DFT results

the gas-phase dissociative ionization e⁻ + Fe(PF3) → Fe⁺ + PF3 + 2 e⁻ | ωB97M-V//ωB97X-D3(BJ) (remark: not checked against measurements; a ground state's spin is unsure) | reaction threshold energy from thermochemistry at 0 K: 7.84 eV
SiO2/Si(110) stack, Si atom (bonded to 1 O at 1.68 Å and 3 Si at 2.30 to 2.33 Å; 3.9 Å from the defect's centre; 1.1 Å into the Si from the interface) at a Si vacancy (charge -1; spin moment 1 μB; 1.0 Å into the Si from the interface) in a stack | PBEsol ΔSCF on HSE06 geometries (remark: atoms' shifts narrowly missed their lab check; one small model of the interface; the frozen core made Si's shifts 12% too large in test molecules) | Si 2p initial-state shift referenced to the same atom without the defect: -0.43 eV | Si 2p chemical shift due to final-state effects, relative to the same atom in the defect-free system: -0.02 eV
SiCl2I⁺ formation from gas-phase SiHCl2I (e⁻ + SiHCl2I → SiCl2I⁺ + H + 2e⁻) | B2GP-PLYP-D3(BJ)//ωB97X-D3(BJ) (remark: not checked against measurements) | reaction threshold energy from thermochemistry at 0 K: 11.22 eV
otherwise H-terminated Si0.75Ge0.25(001)-(2×1), coherently strained to Si (−1.0% strain), reaction Ge2H6(g) → GeH3* + GeH3* (dissociative adsorption; GeH3 goes to the Ge atom and GeH3 to the Si atom) at the two atoms of one dimer (bare Si and bare Ge), in-plane supercell area 2.36 nm² | RPBE//r2SCAN+rVV10 (remark: not checked against measurements; one random arrangement of the alloy; other bonds change too; the product isn't quite the equation's) | reaction energy from separated reactants to product: -0.23 eV
Mo(110), with half a layer of O in threefold hollows (2×1), surface Mo atom (bonded to H, O and 10 Mo, and to Si of the adsorbate; 1.0 Å below the adsorbate-free surface's top heavy atom; one of 2 alike) beside intact adsorbed Si2H6, coverage 0.89 per nm² | r2SCAN ΔSCF on r2SCAN+rVV10 geometries (remark: its lab check passed, but had no case like this; partly dissociated, with a bond stretched by over 18%) | Fermi-referenced Mo 3d5/2 XPS binding energy calibrated to a single measured peak: 227.97 eV | Mo 3d5/2 relative binding energy (substrate line set to zero): 0.08 eV | initial-state Mo 3d5/2 chemical shift referenced to the substrate signal: 0.17 eV | Mo 3d5/2 XPS shift due to final-state effects, measured from the substrate's own peak: -0.09 eV
monoclinic HfO2(010) between TiN(001) electrodes with 3.7 more O per nm², Hf atom (bonded to 8 O at 2.14 to 2.28 Å; 3.1 Å into the monoclinic HfO2(010) from the electrode's outer plane) in a stack | LAK ΔSCF on r2SCAN geometries (remark: atoms' shifts narrowly missed their lab check; one small model of the interface; a final state screened by an electron from the metal, up to 1 eV under the poorly screened one; the oxide's binding energies are probably too high) | ΔE_B(Hf 4f) relative to HfF4 vapor (solid referred to the Fermi level, vapor to the vacuum level): -7.93 eV
H_i in a-In2O3, sample-averaged, E_F = CBM, ½H2 reference | r²SCAN (remark: a learned potential made the glass; not checked against measurements) | E_form (q = +1, most stable site): -1.84 eV | most-stable-site formation energy (charge -1, only hydridic H counted at -1): 1.20 eV
ligand redistribution ZnCl2(g) + SiH2Cl2(g) → ZnHCl(g) + SiHCl3(g) | PW6B95-D3(BJ)//ωB97X-D3(BJ) (remark: not checked against measurements) | heat of reaction ΔH at 298 K: 17.7 kJ mol⁻¹
free-standing (101) slab of polar orthorhombic (Pca21) ZrO2 with 8 cation layers, clean slab at -3% equibiaxial strain, polar axis along [001], surfaces named for the initial (as-cut) polarization direction | r2SCAN+rVV10 (remark: not checked against measurements; the film left that phase as it relaxed, and what it became depends on the search) | mean cation q_Bader (cation layer 7 from the +P face): 2.66 e | mean cation q_Bader (cation layer 8 from the +P face): 2.61 e
an isolated pair of neutral Al and Pd atoms, lowest electronic state found, head-on collision, by centre-of-mass energy | scalar-relativistic ωB97M-V (remark: not checked against measurements) | minimum interatomic separation R_min in a collision at 1000 eV: 0.521 Å | minimum interatomic separation R_min in a collision at 3000 eV: 0.3513 Å
clean amorphous InGaZnO4 surface, C atom (in C2H5O; bonded to 3 H and C) of reacted Si(OEt)4 (split into C6H15O3Si (on O and Zn) and C2H5O (on Zn)), adsorbate coverage of 0.86 per nm² | HSE06 ΔSCF on r2SCAN+rVV10 geometries (remark: its lab check passed, but had no case like this; one small patch, and a learned potential made the glass; other products may be lower) | C 1s XPS peak position on a binding-energy scale zeroed at the adsorbate-free surface's vacuum level and calibrated with one measured line: 290.23 eV
bare TiN(100), reaction [C2F3O2]* + Ru(tmm)(CO)3 → [C2F3O2]Ru(tmm)(CO)2* + CO (Ru(tmm)(CO)3 = tricarbonyl(trimethylenemethane)ruthenium) at a full inhibitor layer of CF3COOH (bound by CF3COOH → C2O2F3* + ½ H2; 5.6 per nm²), less one molecule per cell,, 1.78 nm² cell | r2SCAN+rVV10 (remark: not checked against measurements; from a constrained structure, not a true saddle; its electronic state is in doubt) | activation energy from the adsorbed state: 5.21 eV
H at the Σ7 (0001) twist grain boundary in hcp Ru, one solute atom per 1.33 nm² | RPBE (remark: only its sign in r2SCAN was checked against measurements) | Δ(2γ_int) per solute atom in the Rice-Wang model, solute at its most stable site on either fracture surface (negative = embrittling): -0.69 eV
HfZrO4 in P-1, Mg on Zr's site, an ordered alloy | r2SCAN with HSE06 band edges + a polaron self-interaction correction (remark: a charge may not be stable) | 0–0 transition energy for electron capture starting from charge state -1: 4.05 eV | lattice reorganization energy λ (e⁻ capture, initial q = -1): 1.22 eV | average vibrational quantum for electron capture by a centre of charge -1: 51 meV | lower limit of the Huang-Rhys parameter for electron capture at q = -1: 23.8 | classical barrier for nonradiative electron capture in the -1 charge state: 1.65 eV | photoluminescence linewidth at room temperature for recombination of a conduction-band electron with the defect in charge state -1: 0.68 eV
sinoite (disilicon dinitride oxide), O antisite on the N site paired with a N vacancy (O_N–V_N), charge -1, spin 1/2, about C1 symmetry, nucleus: Si with 1 O at 1.64 Å and 3 N at 1.69 to 1.75 Å, 3.31 Å from the atom with the most spin | r2SCAN on HSE06 geometries (remark: the isotropic part lacks core polarization) | A_iso(²⁹Si): -64.3 MHz | axial spin-dipolar term b of the ²⁹Si A-tensor (A∥ = a_iso + 2b): -3.52 MHz
gaseous Mo(EtCp)(CO)⁻, triplet, anion of: carbonyl(ethylcyclopentadienyl)molybdenum | ωB97X-D3(BJ) (remark: a ground state's spin is unsure) | center-to-ligand d_min(Mo–C): 1.896 Å | center-to-ligand d_max(Mo–C): 2.408 Å | C-Mo-EtCp angle: 125 degrees
wurtzite-structure AlN with 29.2% of its cation sites occupied by Sc, zero stress, one Al34Sc14N48 SQS supercell, best unconstrained minimum-energy path found for switching 48 f.u. | HSE06 on r2SCAN+rVV10 geometries (remark: not checked against measurements) | polarization reversal barrier: 66.5 meV per formula unit
beta-Si3N4 in P63/m, B on Si's site | DD-RSH-CAM (remark: this method missed its lab check) | lowest value of q among the stable charge states: -1 e
Sb_5 cluster supported on a WSe2 monolayer, putative global minimum, unreacted with the surface | r2SCAN+rVV10 (remark: this method missed its lab check) | energy gain per atom on clustering of isolated adatoms (positive if clustering is favourable): 2.02 eV | energy required to detach a single atom from the cluster onto the bare surface as an isolated adatom: 1.44 eV | per-atom atomisation energy of the adsorbed cluster into gas-phase atoms, leaving the clean slab: 2.27 eV | ΔE of fission into supported clusters of size 3 and 2: 2.37 eV
H-transfer step from adsorbed CH2CH to the Rh(111) surface, CH2CH* → CH2C* + H* | RPBE//rev-vdW-DF2 | forward activation barrier from the adsorbed reactant: 0.15 eV
the reaction Al(CH3)3Br* → Al(CH3)3* + Br* on W(110) | RPBE//rev-vdW-DF2 (remark: a bond is so stretched that an adsorbate may be little more than its pieces; no saddle, as the path falls straight to the products; further bonds break past the saddle) | barrier along the proposed path, relative to the adsorbed reactant: 0.21 eV
(11-20)-oriented 180° domain wall in CdSe with the wurtzite structure, armchair inversion domain wall, biaxial strain of -3% normal to the polar axis | LDA on r2SCAN+rVV10 geometries (remark: not checked against measurements) | γ_DW: 160.3 mJ/m² | energy barrier for domain-wall motion by one step, per unit area: 138.2 mJ/m²
amorphous Ga-Zn-O with Ga:Zn = 5:1, O atom (bonded to 3 Ga; to 4 Ga without the defect; 2.88 Å from the defect) at an O vacancy holding one H (charge -1; as H on metal; the missing O was bonded to 2 Ga and 2 Zn; nearest metals Ga at 1.4 Å, Ga at 1.7 Å, Ga at 2.1 Å, Ga at 3.0 Å and Ga at 3.6 Å) | r²SCAN (remark: such values missed their lab check; a learned potential made the glass; metals trap two of the electrons, and in HSE06 such forms are almost never as stable as charge +1) | oxygen-17 quadrupolar coupling C_Q: 4.63 MHz | electric-field-gradient (EFG) asymmetry η: 0.28
the gas-phase ion-pair formation e⁻ + ZrBr4 → ZrBr3⁺ + Br⁻ + e⁻ | B2GP-PLYP-D3(BJ)//ωB97X-D3(BJ) (remark: not checked against measurements) | reaction threshold energy from thermochemistry at 0 K: 8.68 eV
the gas-phase reaction SiHBr3 → SiBr3 + H | RPBE//PBE0-D3(BJ) (remark: not checked against measurements) | ΔH_rxn at 298 K: 328.4 kJ mol⁻¹
SiH3/a-HfO2 with 6.7 surface OH groups per nm², molecular adsorbate, areal density 0.84 nm⁻² | ωB97M-V//r2SCAN+rVV10 (remark: not checked against measurements; one small patch, and a learned potential made the glass) | adsorption energy, defined as E(adsorbate/surface) − E(surface) − E(free adsorbate): -0.82 eV
interstitially dissolved N at the [001] symmetric tilt Σ5 (210) boundary in CsCl-type NiAl, area per solute atom of 0.73 nm² | r²SCAN (remark: not checked against measurements) | ΔE_seg for the preferred segregation site, vs an interstitial site in bulk NiAl (<0 = bound): -1.76 eV
a-In–Ga–Zn–O with cation ratio In:Ga:Zn = 5:1:3, Ga atom (bonded to 4 O; 2.95 Å from the defect) at interstitial H (charge -1; as a hydroxyl; nearest metals Zn at 2.5 Å, Zn at 2.6 Å, Zn at 2.6 Å, In at 2.9 Å and In at 2.9 Å) | r²SCAN (remark: such values missed their lab check; a learned potential made the glass; metals trap two of the electrons, and in HSE06 such forms are almost never as stable as charge +1; includes a lasting rearrangement of the glass) | ⁷¹Ga quadrupole coupling constant (C_Q): -12.7 MHz | electric-field-gradient (EFG) asymmetry η: 0.71
interstitial Ca in fluorinated silica glass (SiOF) containing 7% F, E_F = (E_VBM + E_CBM)/2 | r²SCAN (remark: not checked against measurements; the glass is a bond-switching model) | preferred charge state: 2 e
a 5-atom Cu cluster on Si(100)-(2×1), with one H on each dimer atom, lowest form found, unreacted with the surface | GGA-PBEsol (remark: the same calculation in r2SCAN+rVV10 missed its lab check; an atom lies within the surface; includes the cost of raising sunken adatoms to the surface; rests on an intact structure that is metastable against reacting with the surface) | energy gain per atom on clustering of isolated adatoms (positive if clustering is favourable): 0.41 eV | energy required to detach a single atom from the cluster onto the bare surface as an isolated adatom: 0.51 eV
rocksalt-structured AlN with substitutional B at a cation fraction of 20.8%, stress-free, Al38B10N48 SQS supercell, one configuration | r2SCAN+rVV10 (remark: this method missed its lab check) | total energy difference with respect to the wurtzite phase: 456.6 meV per formula unit
Hf-substituted perovskite CaTiO3 (4 Hf on Ti sites per 8 formula units), single SQS, zero stress, space group P1, pseudocubic axes with a ≤ b ≤ c | r2SCAN+rVV10 (remark: not checked against measurements; the cell is polar, so this may be a frozen ferroelectric's response; includes local shifts around the defects) | ionic polarisation using formal charges: 7.4 μC/cm2